YOI (R-3m) was studied in DD-r2SCANH, where its calculated band gap equals 3.88 eV.
Within HSE03, Hf3Ga2 (#127) is found to have a density of states within about 0.2 eV of the Fermi level of 0.906 states/eV per atom.
Zn5In2S8 (#119) (+1.6% uniaxial deformation along [110]) was studied in HSE, where its mean transverse strain equals -0.530 %.
La4Ti3O12 (#148) was studied in r²SCAN (remark: doubtful), where its hole mass (harmonic mean over directions) equals 1.362 m_e.